monoclinic InGa5TeSe5 (Cm) by PBEsol+D3 → hole effective mass (harmonic mean over directions) 0.242 m_e
Cd5S3SeTe (Imm2) by DFT-PBEsol (remark: doubtful) → hole effective mass (harmonic mean over directions) 0.200 m_e
tetragonal RbLiCdTe2 (I-4m2) by DFT-PBEsol → hole effective mass (harmonic mean over directions) 0.376 m_e, arithmetic mean of the Voigt and Reuss shear moduli 10.68 GPa, E_Hill 27.32 GPa, elastic stiffness c11 46.88 GPa, elastic stiffness c12 7.24 GPa, elastic stiffness c13 11.25 GPa
BiSbTe2Se, isolated sheet by PBEsol+D3 → hole effective mass (harmonic mean over directions) 0.426 m_e
orthorhombic NaH3O2 (Pbca), isolated sheet, 2-layer slab by HISS (remark: doubtful) → hole effective mass (harmonic mean over directions) 5.886 m_e
monoclinic PbMn2Br6 (C2/m), isolated sheet, 2-layer slab by TASK (remark: doubtful) → hole effective mass (harmonic mean over directions) 0.972 m_e
tetragonal ordered Zn0.2Cd0.8Se (I-4) by DFT-PBEsol → hole effective mass (harmonic mean over directions) 0.148 m_e, median of the energy distribution of optical transitions 4.457 eV
monoclinic In2V2O7 (C2/m) by DFT-r2SCAN → hole effective mass (harmonic mean over directions) 1.327 m_e, arithmetic mean of the Voigt and Reuss shear moduli 49.62 GPa, E_Hill 134.1 GPa, largest on-site spin moment 0.836 μB, VRH Poisson's ratio 0.351, longitudinal sound speed in the polycrystalline material 6.553 km s⁻¹
tetragonal Ag4CuAuV2Te8 (I-4m2) by DFT (LDA) → hole effective mass (harmonic mean over directions) 0.359 m_e, enthalpy of mixing ΔH_mix from the P-42m end members Ag2CuVTe4 and Ag2AuVTe4 1.780 meV/atom
KGeH3 (P21/m) by MVS → hole effective mass (harmonic mean over directions) 1.200 m_e
triclinic ordered Al0.75Ga0.25P0.5As0.5 (P-1) by DFT (LDA) → hole effective mass (harmonic mean over directions) 0.343 m_e
monoclinic Al3B5N5P3 (Cm) by optB88-vdW → hole effective mass (harmonic mean over directions) 0.499 m_e
trigonal Ti2PtSe6 (P-31m) by DFT-r2SCAN (remark: doubtful: the gap is so narrow that the bands may be inverted) → hole effective mass (harmonic mean over directions) 0.265 m_e
tetragonal NaLiMnI4 (I-4) by DFT (LDA) → hole effective mass (harmonic mean over directions) 1.232 m_e, largest on-site spin moment 4.163 μB
Bi4As4Se8Te3S (Pm) by rev-vdW-DF2 (remark: doubtful: the gap is so narrow that the bands may be inverted) → hole effective mass (harmonic mean over directions) 0.235 m_e
SiGeC4N8 (P-43m) by DFT-PBEsol (remark: doubtful) → hole effective mass (harmonic mean over directions) 1.056 m_e
Cd5SSe4 (Cm) by GLLB-SC → hole effective mass (harmonic mean over directions) 0.279 m_e
monoclinic ZrSn2S5Se (Cm), isolated sheet, 2-layer slab by DFT (LDA) → hole effective mass (harmonic mean over directions) 0.252 m_e
monoclinic AsNO (Cc) by DFT-HSE06 (remark: doubtful) → hole effective mass (harmonic mean over directions) 2.157 m_e
monoclinic NaAgCd2In2S6 (Pm) by DFT-PBEsol (remark: doubtful: the gap is so narrow that the bands may be inverted) → hole effective mass (harmonic mean over directions) 0.329 m_e
monoclinic Ga3AlBAs5 (Cm) by PBEsol+D3(BJ) → hole effective mass (harmonic mean over directions) 0.130 m_e
triclinic ordered CuAlSeTe0.5S0.5 (P1) by DFT-PBEsol → hole effective mass (harmonic mean over directions) 0.337 m_e, arithmetic mean of the Voigt and Reuss shear moduli 29.26 GPa, E_Hill 77.30 GPa, maximum zone-centre vibrational frequency of the computational cell 392.6 cm^-1, enthalpy of mixing ΔH_mix from the Cc end members CuAlSeTe and CuAlSeS 16.92 meV/atom, VRH Poisson's ratio 0.321
orthorhombic Fr2Te3 (Cmc2_1) by rMS-RPBEl → hole effective mass (harmonic mean over directions) 1.615 m_e
monoclinic ordered MoSe0.75Te1.25 (Cm) by rev-vdW-DF2 → hole effective mass (harmonic mean over directions) 1.763 m_e